Calculated properties

According to HSE06 ΔSCF on r²SCAN+rVV10 geometries, an O atom (bonded to C and Si, and to Hf of the surface) of intact adsorbed SiMe3(OMe) on fluorinated monoclinic HfO2(-111), with 18.3 F per nm² (coverage 0.76 per nm²) (remark: its lab check passed, but had no case like this; the surface is metastable, as it has a lower form; a bond of the surface opens) has a BE(O 1s) relative to E_vac of the surface prior to adsorption (single-line experimental calibration) of 540.19 eV and a ΔEB(O 1s) relative to the substrate line of 2.24 eV.
According to ωB97M-V without VV10//ωB97X-D3(BJ), gaseous NbPhF4 (name: tetrafluoro(phenyl)niobium) (remark: not checked against measurements) has a mean static electronic polarizability volume α′ of 17.0 Å3.
At the rev-vdW-DF2 level, the decomposition of chemisorbed or physisorbed CH3CH2CH2 to surface-bound CH3CHCH2 and H on Al/Ru-terminated RuAl(110) (remark: this method missed its lab check) shows an activation energy (Ea) relative to the adsorbed reactant state of 0.08 eV.
According to binary-encounter-Bethe (BEB) theory on G0W0 levels//ωB97X-D3(BJ), gaseous TiOBr2 (name: dibromooxotitanium) (remark: not checked against measurements) has an ionization rate constant Kiz for Maxwellian electrons at Te = 2 eV of 3.2e-16 m³/s, an ionization rate constant Kiz for Maxwellian electrons at Te = 3 eV of 2.9e-15 m³/s, an ionization rate constant Kiz for Maxwellian electrons at Te = 5 eV of 2e-14 m³/s and an ionization rate constant Kiz for Maxwellian electrons at Te = 10 eV of 9.9e-14 m³/s.
At the r2SCAN level, Ni substitutional for Cu at the θ-CuAl2 (211) twin boundary (Cu substitutional site, 3.1 Å off the boundary plane, 1 solute/0.74 nm²) (remark: not checked against measurements) shows a segregation energy relative to a substitutional site in bulk CuAl2 (negative = favorable segregation) of -0.18 eV.
At the PBEsol on HSE06 geometries level, the complex formed by a Na-on-Mg substitution and a N-on-O substitution (Na_Mg–N_O) in rock salt MgO (charge +1, spin 1/2, about Cs symmetry, nucleus: O with 6 Mg at 2.09 to 2.17 Å, 2.7 Å from the atom with the most spin, mean of 2 alike) (remark: this charge is never the stable one) shows a Fermi contact hyperfine coupling a_iso of ¹⁷O of -2.89 MHz, an anisotropic ¹⁷O hyperfine coupling constant b (A∥ = a + 2b) of -6.31 MHz and a net spin within the atom's Voronoi cell of 0.038 electrons.
According to rev-vdW-DF2 on r²SCAN+rVV10 geometries, Ti on free-standing pristine 1L 1H-WSe2 under +2% biaxial strain (tensile) (remark: not checked against measurements; a trap on the path costs more to leave; assumes that the spin changes freely) has a penetration barrier through the sheet from the landing site of 0.16 eV.
At the r²SCAN ΔSCF on r²SCAN+rVV10 geometries level, a C atom (in C5H2F6O2; bonded to 3 F and C; one of 2 alike) of reacted hexafluoroacetylacetone (enol) (inserted into a surface Si-Si bond) on Si(100)-(2×1):H,OH with one of each on every dimer and all OH along the same edge of the row (at a coverage of 0.85/nm²) (remark: not checked against measurements; the surface is metastable, as it has a lower form; other products may be lower) shows an initial-state part of the C 1s shift (relative to C bonded to 3 F and C in gaseous Hhfac, a mean over 2 such atoms) of -0.81 eV.
According to PBE0-D3(BJ)/SMD//B3LYP-D4 with no outer waters, the binding of the C2H3O2⁻ anion to [Cr(C2H3O2)(H2O)5]²⁺ yielding [Cr(C2H3O2)2(H2O)4]⁺ + H2O in water (ligand, in any protonation state: acetate) (remark: the same calculation in ωB97M-V/SMD missed its lab check; the method's mean absolute error on like measurements is 10.0 log units) has a decadic logarithm of the complexation constant at 25 °C of 12.5.
At the DD-PBE0 on HSE06 geometries level, the complex formed by Li at an interstitial site and a Be-on-Ga substitution (Li_i–Be_Ga) in beta-Ga2O3 [C2/m] (charge +1, spin 1/2, on the Ga site with 4 O at a mean 1.84 Å, about Cs symmetry, nucleus: Ga with 6 O at 1.91 to 2.08 Å, 2.08 Å from the atom with the most spin, mean of 2 alike) shows a nuclear quadrupole coupling constant (NQCC) of gallium-69 of -10.4 MHz and a net spin within the atom's Voronoi cell of -0.006 electrons.
According to r²SCAN with HSE06 band edges, vanadium (V, which isn't a vacancy) on Al's site in GaAl3P4 [P-43m] (an ordered alloy) (remark: this method missed its lab check) has a q_max (stable charge states) of 1 e and a lower end of the stable charge-state range of -1 e.
At the optB88-vdW on rev-vdW-DF2 geometries level, an ordered monolayer of the phosphonic acid C12H27O3P (R-PO(OH)2 → RPO3* + H2, R = dodecyl) on bare Ni(111) surface (surface density 3.21 molecules per nm², 1 in each cell) (remark: not checked against measurements; noisy by about 0.05 eV) shows a surface work function prior to functionalisation of 5.38 eV.